Simulation summary

We ran DFT (PBEsol) on TiVMnCo [P4mm] and found that its mean density of states in a window of roughly ±0.2 eV centred on E_F is 0.911 states/eV per atom, its average electron speed at the Fermi level is 2.303 10⁵ m/s, its spin polarization near the Fermi level is 36.83 % and its highest spin moment of any atom is 0.640 μ_B. We ran r2SCAN meta-GGA on orthorhombic Rb2VW5O18 [Cmmm] and found that its highest spin moment of any atom is 0.740 μ_B. We ran HSE06@PBE on orthorhombic ordered Sn0.5Ge0.5O2 [Pmn2_1] and found that its computed band gap E_g is 2.36 eV. When GeBi3SbTe7 [P3m1] (at 2 GPa) is calculated with rev-vdW-DF2 (remark: doubtful: the gap is so narrow that the bands may be inverted), the orientationally averaged effective hole mass (harmonic average) is 0.040 m0. We ran MACE-MPA-0+D3(BJ) (machine-learned potential) on SnGe2SiO8 [Pmmm] (+2% uniaxial strain along [010], other dimensions held) and found that its E_strain is 5.659 meV per atom and its axial stress under uniaxial loading (tensile positive) is 8.946 GPa. We ran PBEsol0 on orthorhombic GeZrO4 [Cmmm] and found that its computed lowest direct band-gap energy E_dir is 3.772 eV. We ran GW (G₀W₀@LDA) on GeSiC2 [P-4m2] (-2.25% biaxial strain in the (001) plane, other dimensions held) and found that its computed band gap E_g is 2.25 eV. We ran r2SCAN meta-GGA on hexagonal Ni2AsBr [P-6m2] (at 5 GPa) and found that its mean density of states in a window of roughly ±0.2 eV centred on E_F is 0.737 states/eV per atom and its average electron speed at the Fermi level is 3.160 10⁵ m/s. We ran DFT (PBEsol) on orthorhombic Sb2S [Cmce] (at 2 GPa) and found that its maximum distance from Sb to its first-shell neighbors is 3.171 Å and its dilatation ΔV/V is -4.046 %. When rhombohedral ordered Sn0.2Ge0.1Si0.7 [R3m] ((0001) biaxial strain, ε = +3%) is calculated with GFN1-xTB (tight binding), the E_strain is 15.08 meV per atom and the average in-plane stress (tensile positive) is 3.279 GPa. We ran LAK on TaVCSn [Pmm2] (on the lattice of GeVCSn) and found that its computed band gap E_g is 0.00 eV. When orthorhombic K2Te3 [Pnma] (+2.25% (001) biaxial strain, out-of-plane dimension fixed) is calculated with HSE06 hybrid DFT (remark: doubtful: the k-points may have missed a band edge, or a crossing of bands), the computed lowest direct band-gap energy E_dir is 1.566 eV.